{"compound": "Mg4OF6", "space_group": "P42/nmc, tetragonal", "method": "GGA-PBEsol", "remark": "doubtful", "hole effective mass (harmonic mean over directions) [m_e]": 6.022}
{"compound": "NbTaLu2O8", "space_group": "I-4m2, tetragonal", "method": "GGA-PBEsol", "hole effective mass (harmonic mean over directions) [m_e]": 1.492, "enthalpy of mixing ΔH_mix from the I41/amd end members LuNbO4 and LuTaO4 [meV atom⁻¹]": 0.092}
{"compound": "CdTeMoO6", "space_group": "P-421m, tetragonal", "method": "r2SCAN+D3(BJ)-ATM", "remark": "doubtful", "hole effective mass (harmonic mean over directions) [m_e]": 2.357}
{"compound": "BiSb3Se3Te3", "space_group": "Cm", "system": "sheet, 2 layers", "method": "PBE+D3(BJ)", "hole effective mass (harmonic mean over directions) [m_e]": 0.311}
{"compound": "GeSb2Se4", "space_group": "R3m, rhombohedral", "method": "LDA", "remark": "doubtful: the gap is so narrow that the bands may be inverted", "hole effective mass (harmonic mean over directions) [m_e]": 0.125}
{"compound": "Al2Ga3InP2As4", "space_group": "P1, triclinic", "method": "GGA-PBEsol", "hole effective mass (harmonic mean over directions) [m_e]": 0.162, "enthalpy of mixing ΔH_mix from the Cm end members In2AlPAs2 and Ga2AlPAs2 [meV atom⁻¹]": 5.957}
{"compound": "Zn2MgSi3N6", "space_group": "P31m, trigonal", "method": "r2SCAN+D3(BJ)-ATM", "remark": "doubtful", "hole effective mass (harmonic mean over directions) [m_e]": 0.869}
{"compound": "SnGeSi2O8", "space_group": "Imm2", "method": "GGA-PBEsol", "hole effective mass (harmonic mean over directions) [m_e]": 1.317}
{"compound": "In2SeS", "space_group": "C2/m, monoclinic", "method": "PBE+D3(BJ)", "hole effective mass (harmonic mean over directions) [m_e]": 0.276}
{"compound": "SnGeSi8", "space_group": "P1, triclinic", "method": "GGA-PBEsol", "hole effective mass (harmonic mean over directions) [m_e]": 0.195, "isotropic shear modulus μ (Hill approximation) [GPa]": 54.95, "VRH-averaged elastic modulus E [GPa]": 135.3, "highest zone-center phonon frequency of the computed cell [cm-1]": 491.7, "enthalpy of mixing ΔH_mix from the C2 end members GeSi4 and SnSi4 [meV atom⁻¹]": 3.314, "Voigt-Reuss-Hill Poisson ratio ν_VRH": 0.231}
{"compound": "ScAlO3", "space_group": "R3c", "method": "GGA-PBE", "hole effective mass (harmonic mean over directions) [m_e]": 1.090}
{"compound": "La4ZnMgO8", "space_group": "Cmmm, orthorhombic", "method": "GGA-PBEsol", "remark": "doubtful", "hole effective mass (harmonic mean over directions) [m_e]": 1.711}
{"compound": "GaAlInScO6", "space_group": "R3, rhombohedral", "method": "vdW-DF-cx", "remark": "doubtful", "hole effective mass (harmonic mean over directions) [m_e]": 1.610}
{"compound": "TaYBr8", "space_group": "P2, monoclinic", "method": "PBE+D3(BJ)", "remark": "doubtful", "hole effective mass (harmonic mean over directions) [m_e]": 1.536}
{"compound": "SnGe2S5O", "space_group": "P1, triclinic", "method": "r²SCAN", "remark": "doubtful", "hole effective mass (harmonic mean over directions) [m_e]": 1.222}
{"compound": "Cs3KAg2Bi2", "space_group": "Pm", "method": "GGA-PBE", "hole effective mass (harmonic mean over directions) [m_e]": 2.733, "isotropic shear modulus μ (Hill approximation) [GPa]": 4.92, "VRH-averaged elastic modulus E [GPa]": 13.02, "highest zone-center phonon frequency of the computed cell [cm-1]": 154.4, "enthalpy of mixing ΔH_mix from the Cmcm end members K2AgBi and Cs2AgBi [meV atom⁻¹]": 8.852, "Voigt-Reuss-Hill Poisson ratio ν_VRH": 0.325}